Crystal  Space group  System  Functional  Force from third-order IFCs as % of that from second-order IFCs at classical thermal displacements  Four-phonon percentage of the total scattering rate of heat-carrying phonons  Wave-like tunneling share of κL in percent
Mg₃Nb₆O₁₁  P-3m1  temp. 600 K  r²SCAN  18  4  6
MnSe₂Zn  P3m1  temp. 300 K  r²SCAN  23  19  1
HfO₆SnSr₂  P2₁/c  temp. 600 K  r²SCAN  20  15  26
La3InCrS7  P1  at 300 K  r²SCAN  19  14  35
CdNaO₄P  Pnma  temp. 600 K  r²SCAN  20  16  30
Na₂O₆PtTe  P-31c  temp. 600 K  r²SCAN  20  16  10
Ag₂FeO₈RbV₂  P-3  temp. 300 K  r²SCAN+U  17  22  19
NdO₄Ta  P2/c  temp. 600 K  r²SCAN  20  8  12
SnTa2O6  C2/c  at 600 K  r²SCAN  21  24  37
B₂BiFeO₆  R-3  temp. 600 K  r²SCAN+U  20  15  25
B₆MnO₁₈Sr₆Y  P-1  temp. 300 K  r²SCAN+U  14  8  20
La₃O₆Y  R-3  temp. 300 K  r²SCAN  14  3  6
As₄SiSnZn₂  I-4  temp. 600 K  r²SCAN  24  16  2
CsP7  Pbcm  at 600 K  r²SCAN+rVV10  23  31  30
KP  P2₁2₁2₁  temp. 300 K  r²SCAN+rVV10  26  8  16
InMn₂O₆Ta  R3  temp. 600 K  r²SCAN+U  23  14  24
BaBi₂CaZn  Cmc2₁  temp. 600 K  r²SCAN+rVV10  30  16  15
AsGeNSr₂  P2₁/m  temp. 600 K  r²SCAN  25  18  17
AuMgO₂  Cmmm  temp. 300 K  r²SCAN  15  8  2
CaF₄Sr  I4₁/amd  temp. 600 K  r²SCAN  28  15  26
epsilon-Al₈Fe₅  -  temp. 300 K  r²SCAN  15  7  38
cubic perovskite H₃KMg  -  temp. 300 K  r²SCAN  18  6  2
Al₄Ba₃O₉  P-1  temp. 600 K  r²SCAN  22  17  36
Ba3MgTaNbO9  P3m1  at 600 K  r²SCAN  21  10  24